Computed values

Within transition-state theory on r2SCAN+rVV10, HfCl4 adsorbed on a full inhibitor layer of butanethiol (bound by BuSH + OH* → C4H9S* + H2O; 3.8 per nm²), less one molecule per cell, on disordered RuO2 layer on Ru(0001), with 3.8 OH per nm² (a model of ruthenium's native oxide) (in-plane cell area 1.57 nm²) (remark: not checked against measurements; its electronic state is in doubt; one patch of a glass that a learned potential made; the reference layer relaxed to a lower form; with estimated vibrations) is found to have a molecular desorption activation energy from the local Arrhenius slope at 250 °C of 1.67 eV, a log10 of the prefactor of molecular desorption in s⁻¹ at 250 °C of 18.7, a log10 of the rate coefficient for molecular desorption in s⁻¹ at 150 °C of -1.1, a log10 of the rate coefficient for molecular desorption in s⁻¹ at 250 °C of 2.7 and a log10 of the rate coefficient for molecular desorption in s⁻¹ at 350 °C of 5.2.
The reaction HfCp(OMe)3 → Hf(OMe)3* + C5H5* (HfCp(OMe)3 = (cyclopentadienyl)trimethoxohafnium) on bare C54-TiSi2(001) (1.57 nm² cell) was studied in r2SCAN+rVV10 (remark: the saddle may be that of another motion; the slab has a lower form), where its Bader charge of the reacting Ti atom at the transition state equals 1.37 e, its Bader charge of the reacting Si atom at the transition state equals -0.86 e and its Bader charge of the reacting Hf atom at the transition state equals 2.13 e.
A full inhibitor layer of dichlorodimethylsilane (bound by SiMe2Cl2 + H* → SiC2H6Cl* + HCl) on amorphous HfO2 surface with an OH density of 6.7 nm⁻² (3.3 molecules per nm² in a 1.19 nm² surface cell) was studied in r2SCAN+rVV10 (remark: one patch of a glass that a learned potential made), where its HOMO level of the slab relative to vacuum equals -6.20 eV and its E_LUMO of the slab relative to E_vac equals -1.84 eV.
Tetrakis(dimethylamido)hafnium adsorbed on a full inhibitor layer of octylphosphonic acid (bound by OctPO3H2 + OH* → PC8H18O3* + H2O; 4.1 per nm²), less one molecule per cell, on amorphous SiO2 surface with an OH density of 4.1 nm⁻² (1.45 nm² surface unit cell, gas-phase pressure of 10 Pa) was studied in transition-state theory on HSE06-D3(BJ)//r2SCAN+rVV10 (remark: not checked against measurements; one patch of a glass that a learned potential made; the reference layer relaxed to a lower form; the slab has a lower form; with estimated vibrations), where its log10 of the fractional coverage of physisorbed or chemisorbed intact molecules in equilibrium with the gas at 250 °C, not counting reactions equals -8.2.
Within r2SCAN+rVV10, the reaction [C6H6N]* + MoCl5 → Cl* + [C6H6N]MoCl4* at a full inhibitor layer of aniline (bound by aniline → C6H6N* + ½ H2; 4.0 per nm²) on Ru(0001), with a quarter layer of O in hcp hollows (2×2) (1.76 nm² cell) (remark: not checked against measurements; an unconfirmed saddle) is found to have an apparent activation energy relative to the separated reactants of 0.60 eV.
The reaction O-[C6H11]* + MoO2Cl2 → O-MoOCl2(O[C6H11])* at a full inhibitor layer of 3-hexyne (bound by hexyne + H* → C6H11*; 2.8 per nm²), less one molecule per cell, on wurtzite CoO(0001) with 5.7 bridging OH per nm² (a model of native cobalt oxide) (in-plane cell area 1.40 nm²) was studied in HSE06-D3(BJ)//r2SCAN+rVV10 (remark: not checked against measurements; other bonds change too), where its reaction energy from the separated reactants to the adsorbed products equals -0.98 eV.
The reaction CHO2* + H2 → HCOOH + H* at a full inhibitor layer of HCOOH (bound by HCOOH → CHO2* + ½ H2; 7.4 per nm²) on bare tungsten(110) (1.48 nm² surface unit cell, gas-phase pressure of 10 Pa) was studied in transition-state theory on r2SCAN+rVV10 (remark: this method missed its lab check on layers' densities and losses; a higher saddle may lie on the way; the loss may only thin the layer), where its log10 of the net turnover frequency in s⁻¹ at 150 °C, neglecting competing reactions equals -15.6, its log10 of the net turnover frequency in s⁻¹ at 250 °C, neglecting competing reactions equals -11.1, its log10 of the net turnover frequency in s⁻¹ at 350 °C, neglecting competing reactions equals -8.1 and its log10 of the net turnover frequency in s⁻¹ at 450 °C, neglecting competing reactions equals -6.0.
Within transition-state theory on r2SCAN+rVV10, the reaction Mo(C6H6)2 → C12H11Mo* + H* (by C-H scission, and then H2O leaves to the gas, taking the surface's OH with it) on OH-terminated a-MoO3 (4.1 OH/nm²) as a model for molybdenum native oxide (1.46 nm² surface unit cell, gas-phase pressure of 10 Pa) (remark: this method missed its lab check on sticking probabilities; a higher saddle may lie on the way; a lower path may exist; a structure isn't fully relaxed; its electronic state is in doubt; one patch of a glass that a learned potential made; other bonds change too; the path was followed in a higher electronic state) is found to have an Arrhenius activation energy for reaction from the adsorbed state (250 °C) of 0.91 eV, a log10(A / s⁻¹) for the reaction from the adsorbed state at 250 °C of 15.5, a decadic logarithm of the rate coefficient in s⁻¹ for reaction out of the adsorbed state at 250 °C of 6.6, a log10(k_rev/s⁻¹) at 250 °C of 11.2 and a log10 of the reactive uptake coefficient at 250 °C of 0.0.